PET-OMAD-S (machine-learned potential) gives In3PAs2 (space group P3m1) a mean atomic volume of 27.3 Å^3/atom.

MACE-MPA-0 (machine-learned potential) predicts that Th2P2SeS (space group P21/m) (at 3 GPa) has a mean atomic volume of 21.5 Å^3/atom.

r2SCAN predicts that W2MoC3 (space group P-6m2) (+1% uniaxial strain along [11-20]) has a mean atomic volume of 10.5 Å^3/atom.

PET-OMat-S (machine-learned potential) predicts that LaLi2In (space group Fm-3m) (at 1 GPa) has a mean atomic volume of 22.0 Å^3/atom.

PBEsol gives monoclinic ZrGeSiO6 (space group P2, monoclinic) (10 GPa) a mean atomic volume of 16.3 Å^3/atom.

PET-OMat-S (machine-learned potential) predicts that monoclinic ordered Ge1.5Si1.5N4 (space group Pm, monoclinic) (+1% (010) biaxial strain) has a mean atomic volume of 11.8 Å^3/atom.

rev-vdW-DF2 predicts that Ga4P (space group P-43m) has a mean atomic volume of 20.7 Å^3/atom.

PBEsol predicts that CuSeO4 (space group Cmcm) (-1.5% uniaxial strain along [100]) has a mean atomic volume of 11.9 Å^3/atom.